Calculated properties

| Formula | Symmetry | Case | Functional | Remark | Result |
|---|---|---|---|---|---|
| gaseous ZnMe(OCH2CF3) | - | name: methyl(2,2,2-trifluoroethoxo)zinc | binary-encounter-Bethe (BEB) theory on Hartree-Fock orbitals with an ωB97M-V threshold | this method missed its lab check | maximum total electron-impact ionization cross section 13.2 Å² |
| a-InGaO (In:Ga = 3:1) | - | O atom (bonded to 3 In and 1 Ga; 2.84 Å from the defect) at an O vacancy (charge +2; the missing O was bonded to 3 In; nearest metals In at 2.5 Å, In at 2.6 Å, In at 2.9 Å, Ga at 3.1 Å and In at 3.2 Å) | DFT (r2SCAN) | not checked against measurements; a learned potential made the glass; includes a lasting rearrangement of the glass; without the cell's charged background, about 0.2 eV higher per unit of positive charge; with the core hole its sign may differ | ΔEB(O 1s, initial state) with respect to the pristine-film O average 0.77 eV; initial-state contribution to the O 1s binding energy shift, referenced to the same atom with no defect present 0.13 eV |
| clean Si(111)-2×2 with adatoms | - | band of the Si-Si stretch of SiH bonded to two Cl and Si (mixed with the symmetric Si-Cl stretch of Cl bonded to Si; motion of the slab's own bonds; one mode per cell) at the reacting site after the step SiH2Cl2(g) → SiHCl2* + H* (at an adatom and the nearest rest atom (bare Si and bare Si)), 1.5 nm² cell | r2SCAN+rVV10 | the product may have lower forms; less sure, as it couples to atoms that were held | contribution of the assigned motion to the band 36 % |
| orthorhombic disilicon dinitride oxide | Cmc2₁ | B_{Si}-O_{N}, charge -1, spin 1/2, about C1 symmetry, nucleus: O with 2 Si at 1.60 to 1.64 Å, 2.92 Å from the atom with the most spin | PBEsol on HSE06 geometries | this charge is never the stable one | isotropic ¹⁷O hyperfine constant A_iso -52.4 MHz; anisotropic ¹⁷O hyperfine coupling constant b (A∥ = a + 2b) -8.02 MHz; electric quadrupole interaction constant eQV_zz/h of O-17 -4.83 MHz; ∫(ρ↑ − ρ↓) dV over the atom's Voronoi cell 0.075 electrons |
| SiO₂ on the basal planes of 4H-SiC | - | C atom (bonded to 1 N at 1.38 Å and 3 Si at 1.93 to 1.97 Å; bonded to the added N; 0.7 Å into the 4H-SiC from the interface at the C face (000-1) of 4H-SiC) at a C dangling bond (backed by three Si) with added NH2 (charge +1; spin moment 1 μB; 0.6 Å into the amorphous SiO2 from the interface at the C face (000-1) of 4H-SiC) in a stack | hybrid DFT (HSE06) | one small model of the interface | ground-state C partial charge from intrinsic atomic orbitals -0.58 e |
| reaction of HF with YF₂(H₂O)–OY(OH)₂(H₂O) (model compound for Y₂O₃) that cleaves the Y–O linkage in aqueous solution | - | 1 M etchant, 3 more waters treated explicitly, bond from the metal to the incoming group forms first | PBE0-D3(BJ)/SMD//B3LYP-D4 | this method missed its lab check; the metal has fewer neighbors than in many solids, so may react far more easily than its film; the metal may hold too few waters; ωB97M-V's barriers on metals are below measured ones; forms with a further bridge, which can be much lower, were left out | ΔG‡(25 °C, largest rise from reactants or any earlier minimum) 24.5 kJ mol⁻¹; log10 of the Eyring rate constant per bond (s⁻¹) at 25 °C and 1 M etchant 8.5 |
| GaSe(1L)/Al₂Se₃(1L) stack (polar Al₂Se₃, α-In₂Se₃ prototype) | - | (1×1)/(1×1) cell, lattice mismatch taken up by the polar layer, its dipole and fourfold-coordinated side facing GaSe | optB86b-vdW | not checked against measurements; sensitive to the choice of valence shells | interlayer E_bind 18.92 meV Å⁻²; interlayer distance between facing atomic planes 3.230 Å |
| trifluoroacetylacetone (enol) adsorbed on bare monoclinic HfO2(-111) | - | molecular adsorption, coverage 0.76 nm⁻² | HSE06-D3//r2SCAN+rVV10 | not checked against measurements; at best metastable, as a reacted form is lower in r2SCAN+rVV10 | adsorption energy, defined as E(adsorbate/surface) − E(surface) − E(free adsorbate) -2.30 eV |
| CuCl bulk phase | F-43m | etch reaction CuCl(s) + CH3OH(g) → Cu(OCH3)(g) + HCl(g) | rev-vdW-DF2//r2SCAN+rVV10 | only r2SCAN+rVV10 has a lab check's verdict | overall reaction energy per atom removed 3.39 eV |
| I loss from SiFI₂* to give SiFI* and I* on the Si-terminated (210) facet of HfSi (axis convention b < c < a) | - | - | harmonic transition-state theory on RPBE//rev-vdW-DF2 | - | decadic logarithm of the forward rate coefficient in s⁻¹ at 200 °C 11.7; decadic logarithm of the forward rate coefficient in s⁻¹ at 300 °C 11.9; decadic logarithm of the forward rate coefficient in s⁻¹ at 400 °C 12.0; log10 of the reverse rate constant in s⁻¹ at 300 °C, per site at unit coverages 11.0 |
| the gas-phase protolysis MoOF4 + H2O2 → MoO(OOH)F3 + HF | - | - | transition-state theory with Eckart tunneling on CCSD(T)//ωB97X-D3(BJ) | the same calculation in ωB97M-V missed its lab check on rates; its basis overbinds saddles with such heavy atoms, so the barrier is probably too low | base-10 logarithm of the limiting high-pressure rate constant k∞ in cm³ molecule⁻¹ s⁻¹ at 100 °C -18.0; base-10 logarithm of the limiting high-pressure rate constant k∞ in cm³ molecule⁻¹ s⁻¹ at 200 °C -17.1; base-10 logarithm of the limiting high-pressure rate constant k∞ in cm³ molecule⁻¹ s⁻¹ at 300 °C -16.5; base-10 logarithm of the limiting high-pressure rate constant k∞ in cm³ molecule⁻¹ s⁻¹ at 400 °C -16.0 |
| the aqueous cleavage of the Si-O bond of Si(OSiH3)3-OH (a cluster model of SiO2) by NH3 | - | 3 further explicit waters, etchant at 1 mol/L, associative path | ωB97M-V/SMD//B3LYP-D4 | this method missed its lab check; a structure keeps a stray imaginary mode | Gibbs free energy of the third intermediate (adduct) relative to the separated reactants at 25 °C 98.3 kJ mol⁻¹ |
| In₂O₃ in the amorphous phase | - | O atom (bonded to 4 In; 3.55 Å from the defect) at an O vacancy holding two H (charge +2; as one H on metal and a hydroxyl; the missing O was bonded to 4 In; nearest metals In at 2.0 Å, In at 2.3 Å, In at 2.4 Å, In at 2.9 Å and In at 4.0 Å) | DFT (r2SCAN) | such values missed their lab check; a learned potential made the glass | oxygen-17 quadrupolar coupling C_Q -2.65 MHz; asymmetry ηQ of the quadrupole coupling tensor 0.41 |
| gallium nitride | - | V_{Ga}-Fᵢ, overall spin moment 0 μB when the defect charge is -2, 1 μB when it is -3 | HISS | a lower electronic state was found; one charge is never the lowest (negative U); one vibration describes it poorly; such values missed their lab check | SHR in charge state -2, from the geometry of charge state -3 92; ħω_eff, charge state q = -2, along the -2/-3 configuration coordinate 32 meV; ħω_eff, charge state q = -3, along the -2/-3 configuration coordinate 34 meV |
| the (10-11)[1-210] symmetric tilt grain boundary in hcp Ru | - | pulled along its normal at 0 K with the lateral lattice held, 28-site bicrystal 2.7 Å across at its narrowest with boundaries 14 Å apart | RPBE | not checked against measurements | change in ideal tensile strength relative to the perfect crystal pulled the same way in its primitive cell -14.4 % |
| gas-phase reaction Mo(Me-amd)3 + NH3 → Mo(NH2)(Me-amd)2 + HMe-amd | - | Me-amd: N,N'-dimethylacetamidinato | transition-state theory on r2SCAN-D4//PBE0-D3(BJ) | not checked against measurements; the saddle lies below the separated products; a ground state's spin is unsure; the reactants first form a complex; the barrier from the reactants' complex may be much higher | log10 of the pseudo-first-order rate constant in s⁻¹ at 100 Pa of co-reactant and 200 °C -1.6; log10 of the pseudo-first-order rate constant in s⁻¹ at 100 Pa of co-reactant and 300 °C 0.4; log10 of the pseudo-first-order rate constant in s⁻¹ at 100 Pa of co-reactant and 400 °C 1.8 |
| a single Si adatom on bare GaAs(110) | - | - | rev-vdW-DF2 | not checked against measurements; the adatom is metastable, as it's lower once it enters or rearranges the surface | E_ads (vs. isolated atom, negative = bound) -2.883 eV |
| MoSi2 | I4/mmm | randomly placed Mo atoms on Si sites, 5.8 per 100 lattice sites, or 9% of the Si sites, begun with parallel moments, atoms at rest, averaged over directions | LDA + Kubo-Greenwood on PBEsol geometries | the true value may be far higher, owing to localization; the host has few or slow carriers, so it may be off severalfold; run without spin, though such a defect may be magnetic; relaxed without spin | spin-resolved residual resistivity for spin aligned with the starting magnetization 780 uOhm cm; spin-down residual resistivity (spin antiparallel to the initial moments) 780 uOhm cm |
| amorphous In-Ga oxide (In:Ga = 2:1) | - | O atom (bonded to 1 In and 2 Ga at 1.82 to 2.16 Å), defect-free, quenched sample 5 | HSE06 on r2SCAN geometries | such values missed their lab check; a learned potential made the glass | oxygen-17 quadrupolar coupling C_Q 5.75 MHz |
| α-cristobalite SiO₂(101) with 4.9 single Si-OH groups per nm² | - | reaction O-Co(EtCp)* + H2O → O-Co(OH)* + EtCpH (co-reactant's ligand exchange; following O-H* + Co(EtCp)2 → O-Co(EtCp)* + EtCpH; the grafted Co is bonded to one O and one OH of the surface), slab model with a 1.63 nm² lateral cell | transition-state theory on ωB97M-V//r2SCAN+rVV10 | r2SCAN+rVV10 missed its lab check on barriers; a spin crossing wasn't calculated; its electronic state is in doubt; the products lie above the transition state | lg(k/s⁻¹), adsorbed state → TS, at 100 °C 3.6; lg(k/s⁻¹), adsorbed state → TS, at 200 °C 5.7; lg(k/s⁻¹), adsorbed state → TS, at 300 °C 7.1; lg(k/s⁻¹), adsorbed state → TS, at 400 °C 8.0 |
| the reaction Cu(P(CH3)3)(acac)(g) + 1/2 [Al(N(CH3)2)3]2(g) → Cu(s) + Al(N(CH3)2)2(acac)(g) + P(CH3)3(g) + CH3NCH2(g) + 1/2 H2(g) | - | acac: acetylacetonate | RPBE//rev-vdW-DF2 | this method missed its lab check, putting depositions too far uphill | electronic energy of reaction -0.23 eV; Gibbs reaction energy at 200 °C, all gases at 1 bar each -1.93 eV; Gibbs reaction energy at 300 °C, all gases at 1 bar each -2.23 eV; Gibbs reaction energy at 400 °C, all gases at 1 bar each -2.53 eV |
| the gas-phase addition MoO2(acac)2 + HCHO → Mo(HCOO)(acac)2(OH) | - | acac: acetylacetonate | transition-state theory with Eckart tunneling on PBE0-D3(BJ)//ωB97X-D3(BJ) | not checked against measurements; needs a change of spin, so may be far slower; may be far slower at low pressure; a path in another spin may be far faster | common logarithm of the limiting high-pressure second-order rate constant in cm³/(molecule·s) at 100 °C via the triplet pathway -43.5; common logarithm of the limiting high-pressure second-order rate constant in cm³/(molecule·s) at 200 °C via the triplet pathway -37.2; common logarithm of the limiting high-pressure second-order rate constant in cm³/(molecule·s) at 300 °C via the triplet pathway -33.1; common logarithm of the limiting high-pressure second-order rate constant in cm³/(molecule·s) at 400 °C via the triplet pathway -30.1 |
| the reaction SiCl2CH3* → SiClCH3* + Cl* on Ni/Si-terminated NiSi(010) (axes b < a < c) | - | - | harmonic transition-state theory on rev-vdW-DF2 | this method missed its lab check on barriers | decadic logarithm of the forward rate coefficient in s⁻¹ at 200 °C 9.2; decadic logarithm of the forward rate coefficient in s⁻¹ at 300 °C 9.8; decadic logarithm of the forward rate coefficient in s⁻¹ at 400 °C 10.2; log10 of the reverse rate constant in s⁻¹ at 300 °C, per site at unit coverages 4.5 |
| a-InZnO (In:Zn = 2:1) | - | In atom (bonded to 6 O; 3.90 Å from the defect) at interstitial H (charge -1; as H on metal; nearest metals In at 1.8 Å, In at 2.1 Å, In at 2.4 Å, Zn at 3.0 Å and Zn at 3.1 Å) | LAK on r2SCAN geometries | such values missed their lab check, which had only other elements; a learned potential made the glass; usually not the lowest form at this charge; the sign means little, as η is near 1 | indium-115 quadrupolar coupling C_Q -187 MHz |